Relaxed structures from a DFT study of the Si vacancy at the Si core of the 90° Shockley partial in SiC (F-43m)

They can include metastable forms and reference structures, such as a clean host or a free molecule. Learned potentials proposed many of the starting structures, and made any amorphous part.

The defect in the dipole's cell (C288Si287, charge -1, net moment 1 μB), relaxed in r2SCAN:
575
Lattice="15.0888 -15.1411 0.0158 16.9147 15.1411 -0.0209 0 0 12.3218" pbc="T T T"
C 8.442 -7.886 0.013
Si 15.612 -7.256 0.006
Si 20.913 -7.256 0.004
C 15.641 -5.364 0.008
C 20.928 -5.379 0.01
Si 22.7 -4.783 0.027
Si 6.605 -4.704 0.004
Si 17.429 -4.737 0.006
C 22.752 -2.896 0.027
C 27.852 -2.91 0.006
C 17.529 -2.846 0.005
Si 14.006 -2.193 0.002
C 16.259 2.211 0.001
C 27.277 2.159 0
C 11.059 2.357 0.018
Si 18.064 2.84 -0.003
Si 12.803 2.902 0.015
C 18.146 4.732 0.003
C 23.548 4.679 0.027
C 7.581 4.808 -0.002
C 12.865 4.771 0.016
Si 25.353 5.329 0.002
Si 9.343 5.399 -0.002
Si 14.624 5.38 0.009
Si 19.944 5.352 0.004
C 19.965 7.25 0
C 9.343 7.258 0.009
C 14.638 7.26 0.01
Si 11.106 7.861 0.025
Si 16.402 7.891 0.001
Si 21.755 7.883 0.003
C 16.37 9.779 -0.006
C 21.733 9.782 -0.009
Si 12.832 10.361 0.006
Si 18.136 10.413 -0.011
C 7.814 -0.382 0.142
Si 10.839 0.52 0.144
Si 23.542 2.754 0.064
C 11.085 9.725 0.052
Si 24.523 -2.32 0.172
C 25.058 -0.495 0.606
C 26.597 -0.489 1.312
Si 8.789 0.538 1.302
C 13.069 -12.934 1.536
Si 14.836 -12.297 1.537
C 14.75 -10.407 1.542
C 20.038 -10.363 1.53
Si 11.137 -9.803 1.547
Si 16.521 -9.776 1.54
C 11.13 -7.885 1.543
C 16.496 -7.887 1.544
C 21.776 -7.867 1.549
Si 12.93 -7.25 1.546
Si 18.269 -7.257 1.543
C 18.291 -5.372 1.547
C 7.553 -5.306 1.543
C 12.959 -5.347 1.547
Si 20.065 -4.753 1.55
Si 9.371 -4.666 1.516
Si 14.765 -4.726 1.548
C 20.143 -2.867 1.544
C 3.837 -2.815 1.544
C 9.425 -2.755 1.469
Si 16.68 -2.205 1.543
Si 5.627 -2.134 1.542
Si 11.323 -2.15 1.535
C 22.163 -0.38 1.491
C 16.909 -0.317 1.528
Si 3.511 0.344 1.532
Si 18.74 0.31 1.501
Si 30.197 0.314 1.495
C 3.276 2.228 1.521
C 18.948 2.198 1.531
C 8.448 2.349 1.513
Si 26.276 2.727 1.548
Si 20.786 2.803 1.534
Si 5.001 2.907 1.503
Si 15.413 2.851 1.548
Si 10.197 2.959 1.548
C 15.493 4.739 1.548
C 20.842 4.707 1.543
C 26.247 4.664 1.535
Si 6.702 5.415 1.515
Si 17.27 5.368 1.544
C 22.667 7.247 1.546
C 17.291 7.26 1.542
Si 19.072 7.891 1.539
C 13.719 9.756 1.549
C 19.046 9.787 1.532
Si 15.469 10.399 1.534
Si 20.828 10.431 1.529
C 15.382 12.286 1.518
Si 17.125 12.932 1.512
C 16.92 14.825 1.49
Si 23.547 -7.284 1.557
Si 7.546 -7.234 1.556
C 23.543 -5.435 1.565
Si 25.293 -4.831 1.629
C 14.862 -2.832 1.55
Si 21.919 -2.271 1.557
Si 26.969 -2.325 1.553
C 11.72 -0.292 1.59
C 5.342 -0.249 1.558
Si 13.466 0.334 1.561
C 13.639 2.224 1.551
C 10.222 4.809 1.554
Si 22.652 5.326 1.566
Si 11.987 5.388 1.554
C 11.992 7.253 1.563
Si 13.749 7.878 1.55
C 25.265 -2.987 1.717
C 24.383 2.107 1.656
Si 23.916 0.233 1.869
Si 8.611 -2.1 3.028
C 9.139 -0.28 2.961
C 29.297 -0.332 3
Si 21.328 0.268 3.021
Si 27.414 0.267 2.958
Si 7.575 2.974 3.028
C 15.727 -12.927 3.079
Si 17.479 -12.288 3.079
C 12.058 -10.421 3.084
C 17.403 -10.403 3.083
Si 13.844 -9.782 3.083
Si 19.159 -9.762 3.08
C 8.444 -7.89 3.093
C 13.825 -7.885 3.086
C 19.135 -7.887 3.086
Si 15.612 -7.257 3.086
Si 20.896 -7.267 3.087
Si 10.238 -7.234 3.085
C 15.641 -5.364 3.089
C 20.901 -5.409 3.092
C 10.258 -5.313 3.077
Si 22.668 -4.84 3.097
Si 12.076 -4.701 3.092
Si 17.428 -4.738 3.088
Si 6.657 -4.637 3.084
C 22.673 -3.014 3.093
C 27.855 -2.897 3.1
C 12.157 -2.802 3.105
C 17.522 -2.847 3.087
C 6.654 -2.669 3.075
Si 2.877 -2.198 3.072
Si 14.008 -2.188 3.099
Si 19.314 -2.224 3.083
C 2.633 -0.308 3.056
C 14.269 -0.304 3.12
C 19.527 -0.334 3.062
Si 0.841 0.322 3.052
Si 16.078 0.324 3.092
Si 10.878 0.354 3.123
C 11.02 2.244 3.08
C 16.275 2.212 3.086
C 21.65 2.156 3.098
C 27.254 2.164 3.06
C 5.824 2.362 3.06
Si 18.075 2.839 3.078
Si 29.047 2.82 3.054
Si 12.786 2.86 3.089
C 12.847 4.742 3.092
C 18.155 4.734 3.081
C 23.545 4.678 3.127
C 7.577 4.825 3.057
Si 25.354 5.325 3.084
Si 9.341 5.41 3.083
Si 14.615 5.366 3.088
Si 19.952 5.356 3.083
C 14.63 7.248 3.088
C 9.34 7.265 3.09
C 19.977 7.262 3.078
Si 11.108 7.854 3.107
Si 16.396 7.884 3.081
Si 21.772 7.903 3.081
C 11.094 9.708 3.133
C 16.363 9.772 3.075
C 21.766 9.825 3.069
Si 12.83 10.363 3.095
Si 18.129 10.407 3.069
C 18.033 12.295 3.055
Si 14.475 12.92 3.05
Si 6.021 0.509 3.16
Si 23.531 2.756 3.185
Si 24.355 -2.344 3.27
C 23.84 -0.51 3.734
Si 8.103 0.528 4.228
C 22.296 -0.5 4.407
C 26.741 -0.377 4.543
C 13.052 -12.938 4.618
Si 14.826 -12.302 4.622
C 14.744 -10.41 4.626
C 20.034 -10.363 4.632
Si 11.155 -9.781 4.628
Si 16.516 -9.778 4.627
C 11.142 -7.874 4.625
C 16.492 -7.89 4.629
C 21.777 -7.868 4.628
Si 18.264 -7.261 4.629
Si 23.547 -7.276 4.644
Si 7.544 -7.236 4.632
Si 12.936 -7.245 4.628
C 18.286 -5.378 4.631
C 23.544 -5.42 4.649
C 7.55 -5.309 4.625
C 12.965 -5.347 4.631
Si 20.058 -4.766 4.63
Si 9.363 -4.665 4.626
Si 14.768 -4.726 4.632
C 20.129 -2.89 4.627
C 3.812 -2.836 4.609
C 14.868 -2.836 4.638
C 9.402 -2.742 4.625
Si 21.901 -2.327 4.615
Si 26.964 -2.269 4.63
Si 16.681 -2.205 4.631
Si 5.582 -2.147 4.604
C 5.165 -0.287 4.624
C 16.906 -0.318 4.636
Si 3.429 0.332 4.616
Si 18.718 0.314 4.612
Si 30.17 0.31 4.564
C 3.261 2.226 4.61
C 13.629 2.223 4.635
C 18.936 2.203 4.623
C 8.434 2.335 4.552
Si 15.411 2.846 4.627
Si 20.766 2.817 4.623
Si 26.346 2.806 4.634
Si 4.986 2.908 4.611
Si 10.188 2.908 4.609
C 15.489 4.736 4.627
C 20.835 4.717 4.628
C 26.284 4.709 4.618
C 10.215 4.776 4.617
Si 22.645 5.337 4.647
Si 6.7 5.413 4.602
Si 11.98 5.375 4.633
Si 17.269 5.364 4.622
C 11.988 7.242 4.643
C 17.288 7.255 4.62
C 22.664 7.253 4.626
Si 13.747 7.87 4.63
Si 19.069 7.884 4.618
C 13.719 9.746 4.628
C 19.039 9.777 4.608
Si 15.466 10.398 4.613
Si 20.818 10.419 4.606
C 15.376 12.288 4.597
Si 17.119 12.932 4.592
C 16.906 14.825 4.572
Si 25.302 -4.821 4.687
C 25.28 -2.968 4.741
Si 11.286 -2.149 4.664
C 11.577 -0.267 4.722
Si 13.414 0.341 4.669
C 24.56 2.142 4.74
Si 24.991 0.261 4.952
C 7.795 -0.291 5.871
C 6.525 -2.818 6.146
Si 8.311 -2.129 6.084
C 19.617 -0.339 6.109
C 29.374 -0.337 6.121
Si 6.047 0.344 6.119
Si 21.501 0.259 6.052
Si 27.577 0.265 6.078
C 5.885 2.244 6.121
C 21.683 2.156 6.14
Si 7.591 2.949 6.103
C 7.578 4.804 6.129
C 21.73 9.78 6.149
Si 18.13 10.407 6.148
C 18.036 12.297 6.136
Si 14.479 12.91 6.139
C 15.729 -12.929 6.166
Si 17.486 -12.293 6.171
C 12.061 -10.415 6.169
C 17.408 -10.404 6.17
Si 13.845 -9.779 6.169
Si 19.166 -9.759 6.174
C 8.443 -7.888 6.173
C 13.825 -7.883 6.169
C 19.144 -7.879 6.172
Si 15.611 -7.256 6.17
Si 20.911 -7.256 6.172
Si 10.239 -7.238 6.166
C 15.641 -5.364 6.173
C 20.927 -5.379 6.174
C 10.263 -5.324 6.159
Si 22.7 -4.784 6.188
Si 6.602 -4.703 6.161
Si 12.078 -4.706 6.174
Si 17.429 -4.737 6.171
C 22.752 -2.896 6.188
C 27.851 -2.912 6.167
C 12.167 -2.811 6.188
C 17.528 -2.846 6.17
Si 2.882 -2.2 6.157
Si 14.005 -2.195 6.183
Si 19.327 -2.222 6.16
C 2.643 -0.311 6.178
C 14.235 -0.31 6.206
Si 0.836 0.32 6.156
Si 16.052 0.322 6.176
C 16.258 2.21 6.172
C 27.277 2.158 6.163
C 11.058 2.344 6.164
Si 18.063 2.839 6.163
Si 23.542 2.754 6.225
Si 29.056 2.83 6.151
Si 12.806 2.897 6.172
C 18.146 4.73 6.165
C 23.548 4.678 6.187
C 12.861 4.766 6.173
Si 25.353 5.328 6.162
Si 9.343 5.396 6.155
Si 14.621 5.377 6.169
Si 19.944 5.35 6.166
C 19.964 7.248 6.161
C 9.341 7.253 6.162
C 14.635 7.257 6.169
Si 11.104 7.858 6.185
Si 16.398 7.887 6.161
Si 21.754 7.881 6.163
C 11.084 9.722 6.211
C 16.365 9.775 6.154
Si 12.83 10.359 6.167
Si 24.523 -2.32 6.332
Si 10.852 0.499 6.311
C 25.059 -0.496 6.766
Si 8.708 0.512 7.259
C 26.597 -0.49 7.474
C 9.369 -2.709 7.637
C 8.456 2.342 7.604
C 13.068 -12.935 7.703
Si 14.835 -12.298 7.707
C 14.749 -10.408 7.708
C 20.056 -10.398 7.703
Si 11.135 -9.803 7.711
Si 16.52 -9.777 7.709
C 11.13 -7.886 7.708
C 16.496 -7.888 7.709
C 21.781 -7.885 7.707
Si 12.929 -7.251 7.711
Si 18.269 -7.258 7.711
Si 23.549 -7.291 7.719
Si 7.543 -7.238 7.713
C 18.292 -5.373 7.71
C 23.543 -5.44 7.724
C 7.544 -5.313 7.7
C 12.96 -5.35 7.715
Si 20.066 -4.755 7.713
Si 14.765 -4.729 7.714
Si 9.352 -4.646 7.678
C 20.145 -2.869 7.706
C 3.822 -2.828 7.698
C 14.863 -2.837 7.721
Si 21.92 -2.272 7.718
Si 26.969 -2.326 7.715
Si 5.606 -2.173 7.7
Si 16.68 -2.207 7.71
Si 11.277 -2.139 7.717
C 22.165 -0.381 7.652
C 5.389 -0.286 7.731
C 16.909 -0.32 7.701
Si 3.536 0.331 7.711
Si 18.74 0.309 7.667
Si 30.193 0.312 7.667
C 3.304 2.217 7.69
C 13.612 2.221 7.721
C 18.947 2.196 7.695
Si 26.275 2.726 7.71
Si 15.396 2.845 7.713
Si 20.785 2.801 7.697
Si 5.049 2.858 7.686
Si 10.185 2.966 7.687
C 15.484 4.734 7.709
C 20.84 4.704 7.704
C 26.246 4.664 7.697
C 10.219 4.813 7.703
Si 22.65 5.323 7.726
Si 6.717 5.39 7.688
Si 11.984 5.388 7.713
Si 17.264 5.364 7.705
C 22.664 7.243 7.706
C 11.99 7.253 7.722
C 17.286 7.256 7.702
Si 13.747 7.877 7.711
Si 19.067 7.885 7.699
C 13.718 9.755 7.71
C 19.038 9.78 7.691
Si 15.467 10.398 7.696
Si 20.819 10.418 7.687
C 15.38 12.284 7.681
Si 17.122 12.93 7.677
C 16.912 14.821 7.673
Si 25.293 -4.834 7.79
C 11.597 -0.276 7.829
Si 13.396 0.334 7.763
C 24.383 2.106 7.817
C 25.265 -2.989 7.878
Si 23.917 0.232 8.029
C 8.436 -0.211 8.954
Si 27.411 0.266 9.121
C 15.745 -12.929 9.242
Si 17.504 -12.296 9.243
C 12.057 -10.422 9.246
C 17.413 -10.409 9.245
Si 13.843 -9.783 9.246
Si 19.174 -9.779 9.244
C 13.825 -7.887 9.248
C 19.141 -7.899 9.247
Si 15.611 -7.259 9.248
Si 20.903 -7.28 9.249
Si 10.232 -7.227 9.244
C 10.247 -5.298 9.234
Si 6.632 -4.672 9.242
Si 17.429 -4.739 9.249
C 17.527 -2.85 9.248
C 6.597 -2.753 9.229
Si 2.888 -2.204 9.238
Si 19.317 -2.226 9.244
Si 8.442 -2.069 9.175
C 2.677 -0.315 9.233
C 19.533 -0.337 9.222
C 29.292 -0.334 9.166
Si 0.865 0.321 9.223
Si 21.331 0.267 9.182
Si 6.361 0.401 9.239
C 5.944 2.248 9.215
C 16.262 2.208 9.247
C 27.252 2.164 9.222
C 10.964 2.281 9.242
Si 18.067 2.836 9.239
Si 29.045 2.819 9.217
Si 7.672 2.898 9.245
C 18.148 4.73 9.242
C 7.599 4.788 9.212
Si 25.353 5.325 9.244
Si 14.607 5.364 9.249
Si 19.947 5.351 9.244
C 14.629 7.248 9.249
C 9.343 7.263 9.25
C 19.969 7.253 9.239
Si 16.395 7.883 9.242
Si 21.763 7.891 9.242
C 16.364 9.772 9.236
C 21.749 9.803 9.228
Si 18.13 10.406 9.23
C 18.04 12.296 9.218
Si 14.474 12.919 9.213
C 8.44 -7.89 9.253
C 15.643 -5.368 9.25
C 20.904 -5.418 9.252
Si 22.669 -4.845 9.258
Si 12.068 -4.696 9.253
C 22.674 -3.017 9.254
C 27.855 -2.897 9.262
C 12.137 -2.8 9.268
Si 13.993 -2.192 9.262
C 14.24 -0.308 9.286
Si 16.062 0.321 9.255
Si 10.575 0.435 9.317
C 21.651 2.154 9.259
Si 23.531 2.755 9.346
Si 12.746 2.861 9.252
C 12.837 4.744 9.253
C 23.544 4.677 9.288
Si 9.349 5.403 9.252
Si 11.109 7.854 9.27
C 11.094 9.708 9.294
Si 12.831 10.363 9.256
Si 24.355 -2.345 9.43
C 23.84 -0.511 9.894
C 22.298 -0.501 10.567
C 26.738 -0.377 10.705
C 5.398 -0.282 10.736
Si 3.558 0.335 10.746
Si 30.174 0.311 10.722
C 16.914 14.824 10.729
C 13.055 -12.938 10.776
Si 14.831 -12.302 10.778
C 14.746 -10.411 10.784
C 20.062 -10.394 10.778
Si 11.153 -9.78 10.787
Si 16.519 -9.78 10.783
C 11.139 -7.872 10.782
C 16.494 -7.891 10.787
C 21.785 -7.882 10.788
Si 18.266 -7.262 10.784
Si 23.551 -7.28 10.806
Si 7.542 -7.239 10.794
Si 12.935 -7.246 10.786
C 18.287 -5.38 10.789
C 23.546 -5.422 10.811
C 7.541 -5.317 10.785
C 12.965 -5.35 10.785
Si 20.06 -4.769 10.789
Si 25.302 -4.822 10.848
Si 14.768 -4.729 10.789
Si 9.343 -4.644 10.775
C 20.131 -2.893 10.787
C 3.83 -2.827 10.775
C 14.87 -2.841 10.79
C 9.351 -2.7 10.76
Si 21.903 -2.328 10.775
Si 26.963 -2.269 10.792
Si 5.617 -2.169 10.768
Si 16.682 -2.207 10.787
Si 11.236 -2.139 10.808
C 16.912 -0.32 10.785
C 11.436 -0.25 10.85
Si 18.721 0.312 10.767
Si 13.354 0.35 10.803
C 3.313 2.22 10.759
C 13.604 2.227 10.789
C 18.935 2.202 10.781
C 8.463 2.364 10.776
Si 15.396 2.846 10.784
Si 20.765 2.816 10.783
Si 26.345 2.807 10.795
Si 5.06 2.862 10.758
Si 10.144 2.929 10.798
C 15.483 4.735 10.787
C 20.833 4.715 10.788
C 26.282 4.71 10.779
C 10.233 4.806 10.79
Si 22.644 5.336 10.808
Si 6.727 5.388 10.763
Si 11.983 5.387 10.799
Si 17.265 5.363 10.783
C 22.661 7.25 10.788
C 11.996 7.254 10.806
C 17.288 7.255 10.782
Si 13.751 7.876 10.792
Si 19.069 7.885 10.779
C 13.723 9.751 10.79
C 19.042 9.781 10.77
Si 15.469 10.401 10.775
Si 20.824 10.42 10.769
C 15.381 12.291 10.758
Si 17.126 12.933 10.754
C 25.28 -2.968 10.902
C 24.56 2.142 10.901
Si 24.99 0.26 11.113
Si 21.502 0.259 12.211
Si 27.577 0.265 12.237
C 15.739 -12.928 12.314
Si 17.497 -12.294 12.311
C 12.061 -10.414 12.327
C 17.412 -10.404 12.319
Si 13.846 -9.778 12.326
Si 19.171 -9.76 12.311
C 13.826 -7.883 12.327
C 19.146 -7.879 12.321
Si 10.238 -7.235 12.32
C 10.262 -5.32 12.305
Si 12.078 -4.705 12.321
C 6.535 -2.824 12.315
C 12.168 -2.811 12.316
Si 2.902 -2.196 12.316
Si 19.327 -2.222 12.318
Si 8.334 -2.139 12.298
C 2.697 -0.306 12.294
C 14.243 -0.308 12.318
C 19.618 -0.338 12.267
C 29.374 -0.336 12.277
Si 0.863 0.322 12.292
Si 16.056 0.323 12.312
Si 6.158 0.387 12.296
C 21.683 2.156 12.3
C 5.903 2.26 12.314
Si 29.057 2.83 12.308
Si 7.632 2.928 12.254
C 18.049 12.304 12.298
Si 14.48 12.911 12.299
